Calculations on amorphous Te0.443S0.377Sb0.18 with HSE06 (remark: a learned potential made the glass) yield a computed gap without tail states of 1.37 eV.
Calculations on amorphous Se0.66Ge0.26Ga0.08 with r2SCAN+D3 (remark: a learned potential made the glass) yield a computed gap without tail states of 1.62 eV.
Calculations on amorphous Te0.85Ge0.15 with HSE06 (remark: a learned potential made the glass) yield a computed gap without tail states of 1.22 eV.
Calculations on amorphous Ge10Sb10Si7S73 with HSE06 (remark: a learned potential made the glass) yield a computed gap without tail states of 2.89 eV.
Calculations on amorphous As19Te62.4S18.6 with HSE06 (remark: a learned potential made the glass) yield a computed gap without tail states of 1.39 eV.
With HSE06, we obtain for amorphous As0.505Se0.495 (remark: a learned potential made the glass) a computed gap without tail states of 2.11 eV.
Calculations on amorphous As31Ge18S43.9Te7.1 with r2SCAN+D3 (remark: a learned potential made the glass) yield a computed gap without tail states of 1.78 eV.
Calculations on amorphous S0.4Se0.34Ge0.19Sb0.07 with HSE06 (remark: a learned potential made the glass) yield a computed gap without tail states of 2.50 eV.
With HSE06, we obtain for amorphous Se0.62As0.27Te0.109 (remark: a learned potential made the glass) a computed gap without tail states of 1.95 eV.
With HSE06, we obtain for amorphous Te0.566Ge0.31Se0.124 (remark: a learned potential made the glass) a computed gap without tail states of 1.40 eV.
With HSE06, we obtain for amorphous As0.48Se0.46Ge0.06 (remark: a learned potential made the glass) a computed gap without tail states of 2.10 eV.
With r2SCAN+D3, we obtain for amorphous As0.38Te0.341Se0.279 (remark: a learned potential made the glass) a computed gap without tail states of 1.23 eV.
Calculations on amorphous S0.365As0.27Ge0.18Sb0.1Se0.086 with HSE06 (remark: a learned potential made the glass) yield a computed gap without tail states of 2.14 eV.
Calculations on amorphous As0.27Se0.224Te0.216Ge0.18Si0.11 with HSE06 (remark: a learned potential made the glass) yield a computed gap without tail states of 1.69 eV.
Calculations on amorphous Ge32Se68 with HSE06 (remark: a learned potential made the glass) yield a computed gap without tail states of 2.29 eV.
Calculations on amorphous S0.387Ge0.22As0.19Si0.14Te0.063 with r2SCAN+D3 (remark: a learned potential made the glass) yield a computed gap without tail states of 1.72 eV.
Calculations on a-Ge17Si15As10Te58 with HSE06 (remark: a learned potential made the glass) yield a computed gap without tail states of 1.48 eV.
Calculations on amorphous As31Te69 with HSE06 (remark: a learned potential made the glass) yield a computed gap without tail states of 1.27 eV.
With HSE06, we obtain for amorphous Ge32Sb21Te47 (remark: a learned potential made the glass) a computed gap without tail states of 1.22 eV.
With r2SCAN+D3, we obtain for amorphous S0.498As0.4Se0.102 (remark: a learned potential made the glass) a computed gap without tail states of 2.03 eV.
Calculations on amorphous Te0.451As0.27Ge0.18Se0.099 with r2SCAN+D3 (remark: a learned potential made the glass) yield a computed gap without tail states of 1.14 eV.